With r2SCAN+U+rVV10, we obtain for RbCoIrCl<sub>6</sub> (space group C2) a volume per atom of 27.1 Å³/atom.

Calculations on Ca7Ni4Si13 (space group P4/m) with r²SCAN yield a nearest-neighbour bond length d(Ni–Si) of 2.29 angstrom, a Si–Si nearest-neighbor distance of 2.38 angstrom and a nearest-neighbour bond length d(Ca–Si) of 2.91 angstrom.

Calculations on La<sub>6</sub>NiAg (space group I4/mmm) with r²SCAN yield a nearest-neighbour bond length d(La–Ag) of 3.20 angstrom, a nearest-neighbour bond length d(La–Ni) of 3.20 angstrom and a La–La nearest-neighbor distance of 3.55 angstrom.

Calculations on BaY2AgAu2In3 (space group Amm2) with r²SCAN yield an unscreened Drude plasma energy of 3.52 eV, a smallest eigenvalue of the unscreened plasma frequency tensor of 2.50 eV, a lowest plasmon excitation energy of 11.45 eV, a quasi-static Q<sub>LSPR</sub> (−ε<sub>1</sub>/ε<sub>2</sub>) at 633 nm of 0.19, a percentage of solar radiation absorbed by an opaque slab of 39 % and a daylight transmittance of a 10 nm film of 25 %.

Calculations on Pb<sub>2</sub>OsO<sub>6</sub> (space group P2<sub>1</sub>/c) with r²SCAN yield a formation energy from the elements of -1.13 eV/atom.

With r²SCAN, we obtain for Zr6FeSi2 (space group P-62m) a 4d-projected electron count per Zr site in the occupied bands of 3.1, a centre of gravity of the occupied Zr 4d states with respect to the Fermi energy of -1.60 eV, a 3d-projected electron count per Fe site in the occupied bands of 6.8, a centre of gravity of the occupied Fe 3d states with respect to the Fermi energy of -2.32 eV, a 3p-projected electron count per Si site in the occupied bands of 3.1 and a centre of gravity of the occupied Si 3p states with respect to the Fermi energy of -2.53 eV.

With r²SCAN, we obtain for Ca<sub>3</sub>Pt<sub>2</sub>Ga<sub>4</sub> (space group C2/m) a formation energy from the elements of -0.82 eV/atom.

Calculations on Y<sub>2</sub>Cu<sub>2</sub>Ga<sub>3</sub> (space group Cmcm) with r²SCAN yield a Ga–Ga nearest-neighbor distance of 2.45 angstrom, a nearest-neighbour bond length d(Cu–Ga) of 2.48 angstrom and a nearest-neighbour bond length d(Y–Ga) of 2.97 angstrom.

With r2SCAN+rVV10, we obtain for Y<sub>5</sub>Si<sub>2</sub>Sb<sub>2</sub> (space group Cmce) a volume per atom of 25.8 Å³/atom.

With r²SCAN, we obtain for Ta<sub>2</sub>Ni<sub>4</sub>Zn<sub>3</sub> (space group P-3m1) a volume per atom of 12.9 Å³/atom.

Calculations on Ba<sub>2</sub>ZnGa<sub>4</sub>Al<sub>3</sub> (space group P-4m2) with r²SCAN yield a 5p-projected electron count per Ba site in the occupied bands of 5.9, a centre of gravity of the occupied Ba 5p states with respect to the Fermi energy of -13.43 eV, a 3d-projected electron count per Zn site in the occupied bands of 10, a centre of gravity of the occupied Zn 3d states with respect to the Fermi energy of -7.30 eV, a 4s-projected electron count per Ga site in the occupied bands of 1.2 and a centre of gravity of the occupied Ga 4s states with respect to the Fermi energy of -6.30 eV.

Calculations on Sc<sub>8</sub>OsAg<sub>2</sub> (space group C2/m) with r²SCAN yield a mean Bader basin volume V<sub>Bader</sub> of Sc of 14.1 Å^3, a mean Bader basin volume V<sub>Bader</sub> of Os of 45.5 Å^3 and a mean Bader basin volume V<sub>Bader</sub> of Ag of 39.2 Å^3.

With r2SCAN+U, we obtain for Pu<sub>2</sub>Br<sub>3</sub>F (space group C2/m) a width of the fully spin-polarized energy window below the VBM of 4.01 eV and an E<sub>CBM</sub>(opposite spin) − E<sub>CBM</sub> of 0.67 eV.

Calculations on Ca<sub>12</sub>Bi<sub>4</sub>N<sub>3</sub>S (space group Im-3m) with r2SCAN+rVV10 yield an average Ca Bader charge of 1.36 e, an average Bi Bader charge of -2.14 e, an average N Bader charge of -2.06 e and an average S Bader charge of -1.60 e.

Calculations on SrLa3Al8 (space group P3m1) with r²SCAN yield an abs. cross section per particle volume (small sphere in water, 400–700 nm) of 13 μm²/μm³ and an abs. cross section per particle volume (small sphere in water, 700–1350 nm) of 4.4 μm²/μm³.

With r2SCAN+rVV10, we obtain for BaZrS<sub>3</sub> (space group C2/m) a B<sub>0</sub> of 46 GPa.